First-principles data

With PBEsol, we obtain for trigonal CsRbPdC2 [P3m1, #156] a formation energy of 0.1 eV per atom.
Calculations on rhombohedral Ga2B3NP4 [R3m, #160] with MACE-MPA-0 (machine-learned potential) (remark: doubtful: it relaxed to a cell whose proportions differ from the given one's by over 8%) yield a formation energy of 0.0 eV per atom.
Calculations on Ag4Sn [R-3m] with LDA yield a formation energy of 0.1 eV per atom.
Calculations on hexagonal Zr4ZnCdC2 [P-6m2, #187] with PBEsol yield a formation energy of -0.6 eV per atom.
Calculations on orthorhombic SrPdPt2O6 [Cmmm, #65] with SCAN+rVV10 yield a formation energy of -1.3 eV per atom.
Calculations on Ba3Lu2Se6 [I4/mmm] with r²SCAN yield a formation energy of -2.2 eV per atom.
With HSE06, we obtain for hexagonal MgZrS2 [P63/mmc, #194] a formation energy of -1.6 eV per atom.
Calculations on monoclinic MgNi2O3 [C2/m, #12] with vdW-DF-cx (remark: doubtful: it includes the strain energy of another functional's geometry) yield a formation energy of -1.4 eV per atom.
With PBEsol, we obtain for monoclinic CsTlIn2ICl3 [Cm, #8] a formation energy of -1.1 eV per atom.
Calculations on cubic Cu7Tl [Fm-3m, #225] with PET-OMAD-S (machine-learned potential) yield a formation energy of 0.2 eV per atom.
Calculations on hexagonal Mn4GaC2As [P-6m2, #187] with r²SCAN (remark: doubtful: two programs disagree under PBEsol) yield a formation energy of -0.1 eV per atom.
Calculations on rhombohedral Mg2AlTaO6 [R3, #146] with PBEsol yield a formation energy of -3.0 eV per atom.
Calculations on ZnMoO4 [I41/a] with PBEsol yield a formation energy of -1.8 eV per atom. Measurements on ZnMoO4 (P-1) find a formation enthalpy of -1139.7 kJ/mol, or -1.9687 eV/atom.
With optB88-vdW, we obtain for rhombohedral Cd2Zn3Se3Te2 [R3m, #160] (remark: doubtful: it includes the strain energy of another functional's geometry) a formation energy of -0.5 eV per atom.
Calculations on orthorhombic MoRh2Co [Cmcm, #63] with PBEsol yield a formation energy of -0.2 eV per atom.
With RPA@r2SCAN, we obtain for MoIrCo [P21/m] (remark: doubtful: it includes the strain energy of another functional's geometry) a formation energy of -0.1 eV per atom.
Calculations on orthorhombic MgReS4 [Cmmm, #65] with PBEsol yield a formation energy of -0.4 eV per atom.
With PET-OMat-S (machine-learned potential), we obtain for Ni2Se3 [R-3m] (remark: doubtful: it includes the strain energy of another functional's geometry) a formation energy of -0.2 eV per atom.
Calculations on Cd6S5Te [R3] with WC yield a formation energy of -0.6 eV per atom.
With r2SCAN+rVV10, we obtain for monoclinic ordered PdSe0.5S1.5 [P21, #4] a formation energy of -0.4 eV per atom.
With r²SCAN, we obtain for orthorhombic Li2SiSe2S [Cmc21, #36] a formation energy of -1.1 eV per atom.
Calculations on InGa3N4 [R3m] with PET-OMAD-S (machine-learned potential) yield a formation energy of -0.4 eV per atom.
With r²SCAN, we obtain for monoclinic YWN3 [P21/m, #11] a formation energy of -1.2 eV per atom.
Calculations on tetragonal Ti4RhCo3 [P4/mmm, #123] with MACE-MPA-0 (machine-learned potential) yield a formation energy of -0.5 eV per atom.